First-principles data

[DFT-PBEsol] LiBeAs (P4/nmm), (100) surface, 11.2 Å film: surface energy = 0.70 J/m2
[optB88-vdW] Si2CGe (#156), (11-20)-oriented surface, 3.5 Å film (remark: doubtful: it includes the strain energy of another functional's geometry): surface energy = 0.89 J/m2
[DFT-PBEsol] TiPdGe (P-62m), (10-10) surface, 18.9 Å film: surface energy = 1.83 J/m2
[DFT-PBE] Ti2GaAl (Pmmm), (110) surface, 6.9 Å film: surface energy = 1.61 J/m2
[DFT (LDA)] hexagonal close-packed palladium, (10-10)-oriented surface, 9.4 Å film (remark: doubtful: it includes the strain energy of another functional's geometry): surface energy = 1.81 J/m2 [experiment: Pd (fcc, Fm-3m): mean surface energy 2.1 J/m²]
[PET-OMat-S (machine-learned potential)] Ba2AlSb (#38), (010)-oriented surface, 5.2 Å film: surface energy = 0.43 J/m2
[SevenNet-l3i5 (machine-learned potential)] ordered Ta0.5Nb0.5 (#221), (110)-oriented surface, 13.9 Å film: surface energy = 1.92 J/m2
[SevenNet-0+D3(BJ) (machine-learned potential)] ZnTlGaO4 (#160), (11-20)-oriented surface, 8.5 Å film: surface energy = 1.01 J/m2
[DFT-PBE] ordered Ta0.5Nb0.5P2 (#8), (010)-oriented surface, 4.9 Å film: surface energy = 1.91 J/m2
[PET-OMat-S (machine-learned potential)] In2PAs (R-3m), (11-20) surface, 5.9 Å film: surface energy = 0.54 J/m2
[MACE-MPA-0 (machine-learned potential)] HfZrTiN3 (#44), (010)-oriented surface, 6.7 Å film: surface energy = 1.39 J/m2
[MACE-MPA-0 (machine-learned potential)] WIrO4 (#14), (001)-oriented surface, 7.8 Å film: surface energy = 1.24 J/m2
[DFT-PBEsol] WC-type niobium nitride (#187), (11-20)-oriented surface, 7.3 Å film: surface energy = 3.21 J/m2
[DFT-PBEsol] ordered Sn0.5Ge0.5O2 (#113), (100)-oriented surface, 6.9 Å film: surface energy = 1.13 J/m2
[MACE-MPA-0 (machine-learned potential)] NaCrSe2 (R-3m), (11-20) surface, 5.7 Å film: surface energy = 0.61 J/m2
[DFT-r2SCAN] B1 lead telluride, (001)-oriented surface, 9.6 Å film (remark: doubtful: it includes the strain energy of another functional's geometry): surface energy = 0.25 J/m2
[DFT-PBE] ordered AlP0.8As0.2 (#82), (100)-oriented surface, 8.8 Å film: surface energy = 1.42 J/m2
[PW91] copper, (111)-oriented surface, 12.6 Å film (remark: doubtful: it includes the strain energy of another functional's geometry): surface energy = 1.28 J/m2 [experiment: Cu (Fm-3m): mean surface energy 1.65 J/m² (solid-vapour)]
[DFT-PBE] ordered Mg0.8Cd0.2Se (#160), (11-20)-oriented surface, 8.5 Å film: surface energy = 0.40 J/m2
[DFT-PBEsol] RuRh2CoAl4 (P4mm), (110) surface, 10.4 Å film: surface energy = 2.34 J/m2
[DFT (LDA)] ScInO3 (#161), (11-20)-oriented surface, 5.4 Å film: surface energy = 1.43 J/m2
[SCAN] delafossite CuRhO2, (10-10)-oriented surface, 3.5 Å film (remark: doubtful: it includes the strain energy of another functional's geometry): surface energy = 1.48 J/m2
[DFT-PBE] ordered AlAs0.5P0.5 (#26), (010)-oriented surface, 6.8 Å film (remark: doubtful: it includes the strain energy of another functional's geometry): surface energy = 0.64 J/m2
[DFT-PBEsol] trirutile-type magnesium tantalate, (001)-oriented surface, 13.8 Å film: surface energy = 2.27 J/m2
[PET-MAD-S 1.6 (machine-learned potential)] In5P3As2 (R3m), (11-20) surface, 4.3 Å film: surface energy = 0.55 J/m2
[PET-OMat-S (machine-learned potential)] TiGa3 (Pm-3m), (111) surface, 11.4 Å film: surface energy = 0.53 J/m2
[DFT-r2SCAN] CuPt-ordered In0.5Ga0.5Sb (#160), (11-20)-oriented surface, 9.1 Å film: surface energy = 0.45 J/m2
[DFT-PBE] zinc selenide, (110)-oriented surface, 12.0 Å film: surface energy = 0.38 J/m2 [experiment: surface energy 0.6 J/m² ((110) face, fracture energy, fracture experiments)]
[DFT-PBE] Cd3Se2Te (#156), (11-20)-oriented surface, 4.5 Å film: surface energy = 0.18 J/m2
[SevenNet-0 (machine-learned potential)] fluorite-type cobalt disilicide (#225), (110)-oriented surface, 5.6 Å film: surface energy = 0.99 J/m2
[DFT-PBEsol] MoSnSi (#153), (0001)-oriented surface, 9.3 Å film: surface energy = 1.44 J/m2
[DFT-r2SCAN] AuTl2 (#140), (101)-oriented surface, 8.9 Å film (remark: doubtful: it includes the strain energy of another functional's geometry): surface energy = 0.34 J/m2